Computed values

compound & symmetry & system & theory & remark & result \\
\hline
intermetallic Zr$_{3}$NbBi & C2/m, No. 12 & - & HSE06 hybrid DFT & - & density of states N(E) averaged over approximately E$_{F}$ ± 0.2 eV 0.526 states/eV per atom \\
cubic CoSe$_{2}$ & Pa$\bar{3}$, No. 205 & - & SCAN & - & density of states N(E) averaged over approximately E$_{F}$ ± 0.4 eV 0.745 states/eV per atom \\
Cu$_{7}$IrAl$_{8}$O$_{16}$ (copper iridium aluminum oxide) & C2/m, No. 12 & close pair & HSE06 hybrid DFT & - & calculated largest E$_{g}$ near the Fermi energy 1.272 eV; calculated gap between the highest occupied and lowest unoccupied levels 0.681 eV; net magnetic moment of the simulation cell (spin only) 2 μ_B; maximum local spin moment 0.709 μ_B \\
HfPtSe$_{3}$Te & C2/m, No. 12 & 2D form, 1 layer & r2SCAN+rVV10 & doubtful: it includes the strain energy of another functional's geometry & ΔE$_{f}$ -0.76 eV per atom \\
Hf$_{3}$NbAl$_{2}$C$_{2}$ (hafnium niobium aluminum carbide) & P3m1, No. 156 & (11$\bar{2}$0) facet, 4.8 Å film & DFT (PBEsol) & - & E$_{surf}$ 2.56 J/m2 \\
CdHg$_{4}$SSe$_{4}$ & F222, No. 22 & Zn$_{Hg}$ (next to 4 Se), 1 in 12 & DFT (PBEsol) & - & calculated gap between the highest occupied and lowest unoccupied levels 0.000 eV \\
YFe$_{2}$BSi & I4mm, No. 107 & V$_{B}^{0}$, 25-atom cell & HSE12s & - & density of states N(E) averaged over approximately E$_{F}$ ± 0.4 eV 0.340 states/eV per atom; spin polarization near the Fermi level -15.52 %; net magnetic moment of the simulation cell (spin only) 30.41 μ_B; maximum local spin moment 3.414 μ_B \\
CsAlTe2 & C2 & Sb substituting for Te (4-fold site), 1 in 16 & DFT-LDA & - & calculated largest E$_{g}$ near the Fermi energy 1.455 eV; calculated gap between the highest occupied and lowest unoccupied levels 0.259 eV \\
intermetallic VIr$_{3}$ & Pm$\bar{3}$m, No. 221 & Ti$_{V}$, 1 in 8 & r2SCAN+SOC & - & density of states N(E) averaged over approximately E$_{F}$ ± 0.4 eV 0.566 states/eV per atom \\
Ba$_{2}$TiMnSe$_{6}$ (barium titanium manganese selenide) & P$\bar{3}$m1, No. 164 & - & PET-OMat-S (machine-learned potential) & - & ΔE$_{f}$ -1.30 eV per atom \\
intermetallic Zr$_{4}$Ag & I4/m, No. 87 & - & r2SCAN meta-GGA & doubtful: it includes the strain energy of another functional's geometry & ΔE$_{f}$ 0.04 eV per atom \\
intermetallic Nb$_{2}$WMo$_{8}$ & C2/m, No. 12 & (110) facet, 9.3 Å film & DFT (PBEsol) & - & density of states N(E) averaged over approximately E$_{F}$ ± 0.2 eV 0.889 states/eV per atom \\